{"formula": "WMo3Se4Te4", "sg": "Pmm2", "case": "In substituting for Mo (site 3 of 3), 1 in 6", "xc": "r²SCAN+rVV10", "remark": "doubtful: the moment doesn't fit the electron count, so bands are partly filled on this k-mesh", "cell spin magnetic moment [Bohr magnetons]": 1.375, "maximum spin magnetic moment on a single atom [Bohr magnetons]": 0.520}
{"formula": "Co2P2O7", "sg": "P21/c", "case": "neutral O vacancy (site 1 of 4), 44-atom cell", "xc": "DFT-r2SCAN", "remark": "not the ground state", "cell spin magnetic moment [Bohr magnetons]": 24, "maximum spin magnetic moment on a single atom [Bohr magnetons]": 2.684}
{"formula": "monoclinic Li4Si2TeSe4S", "sg": "Cm, No. 8", "xc": "WC", "remark": "doubtful: it includes the strain energy of another functional's geometry", "ΔHf [eV per atom]": -0.8}
{"formula": "orthorhombic Ti5VC3", "sg": "Cmmm, No. 65", "case": "neutral vanadium-site vacancy (v_V), 36-atom supercell, elemental reference states", "xc": "DFT (LDA)", "remark": "doubtful: it includes the strain energy of another functional's geometry", "formation energy [eV]": 5.0}
{"formula": "tetragonal Li2EuGeS4", "sg": "I-42m, No. 121", "case": "Pb dopant on a Li site (Pb_Li), substitution level 1/8", "xc": "DFT-PBEsol", "cell length a [angstrom]": 6.638, "cell parameter along the c axis [angstrom]": 7.349, "mean dopant–neighbour distance over the 4 closest atoms [angstrom]": 2.804, "volume change per atom [%]": 2.953}
{"formula": "rhombohedral PtPdNi2", "sg": "R-3m, No. 166", "case": "(11-20) face, 8.0 Å thin film", "xc": "DFT-r2SCAN", "workfunction [eV]": 4.7}
{"formula": "tetragonal Mg4VO5", "sg": "I4/m, No. 87", "case": "(001) face, 4.2 Å thin film", "xc": "PBEsol+SOC", "remark": "not the ground state", "workfunction [eV]": 2.0}
{"formula": "MgGa2GeO6", "sg": "C2/c", "case": "(010) surface, 10.4 Å film", "xc": "r²SCAN+D3(BJ)", "ionization energy [eV]": 7.8}
{"formula": "orthorhombic Ce3UB3C5", "sg": "Pmm2, No. 25", "xc": "MS-B86bl", "remark": "doubtful: it includes the strain energy of another functional's geometry", "U4B3C5–Ce4B3C5 mixing energy (Pmm2 endmembers as reference) [meV/atom]": 23.89}
{"formula": "orthorhombic Al4PAsSb2", "sg": "Amm2, No. 38", "case": "Cd dopant on an Al site (Cd_Al) (next to 2 As and 2 Sb), substitution level 1/24", "xc": "DFT-HSE06", "calculated maximum bandgap in the neighbourhood of the Fermi energy [eV]": 0.990, "calculated energy separation between the highest filled and lowest empty states [eV]": 0.000}
{"formula": "rhombohedral InGa3AsSb3", "sg": "R3m, No. 160", "case": "neutral Ga-on-In antisite (Ga_In), 32-atom supercell, elemental reference states", "xc": "DFT-HSE06", "remark": "doubtful: it includes the strain energy of another functional's geometry", "formation energy [eV]": -0.2}
{"formula": "monoclinic CoPTe", "sg": "P2_1/c, No. 14", "case": "(010) face, 14.4 Å thin film", "xc": "r²SCAN+rVV10", "surface formation energy [J m⁻²]": 1.3}